DFT results

a Σ3(111) grain boundary in Mo with O for its roomy atom
functional: r2SCAN meta-GGA
excess volume per unit area: 0.454 Å
specific resistance: 0.912 fΩ m²

Ru (10-15) grain boundary with C at interstitial site 1
functional: r2SCAN meta-GGA
excess volume per unit area: 0.367 Å
specific resistance: 0.688 fΩ m²

2-fold supercell of the Σ13(510) CSL boundary in Mo decorated interstitially with S in void 1 and C in void 2
functional: r2SCAN meta-GGA
excess volume per unit area: 0.548 Å
specific resistance: 0.878 fΩ m²

Mo Σ3(111) GB with two S interstitials (sites 1 and 3)
functional: r2SCAN meta-GGA
excess volume per unit area: 1.90 Å
specific resistance: 1.744 fΩ m²

Σ19(116) GB of W decorated with Cl in interstice 1
functional: r2SCAN meta-GGA
excess volume per unit area: 0.739 Å
specific resistance: 1.195 fΩ m²

a Σ9(114) grain boundary in Mo with S in hole 1 and O in hole 3 and S for its tight atom
functional: r2SCAN meta-GGA
excess volume per unit area: 1.64 Å
specific resistance: 1.931 fΩ m²

Σ5(310) grain boundary in Cu with a vacancy at the tight site in a 2-fold supercell
functional: r2SCAN meta-GGA
excess volume per unit area: 0.398 Å
specific resistance: 0.171 fΩ m²

a Σ5(310) grain boundary in Cu with C in hole 1 and O in hole 2 and C for its roomy atom
functional: r2SCAN meta-GGA
excess volume per unit area: 1.42 Å
specific resistance: 2.655 fΩ m²

(10-11) GB in ruthenium decorated with N in void 1, in a supercell 2 times the size of the base cell
functional: r2SCAN meta-GGA
excess volume per unit area: 0.268 Å
specific resistance: 0.577 fΩ m²

(11-23) grain boundary in Ru with C in hole 1 and S in hole 2 and its roomy atom taken out
functional: r2SCAN meta-GGA
excess volume per unit area: 1.04 Å
specific resistance: 0.709 fΩ m²

Cu Σ5(210) GB with O inserted into cavity 3
functional: r2SCAN meta-GGA
excess volume per unit area: 0.681 Å
specific resistance: 1.252 fΩ m²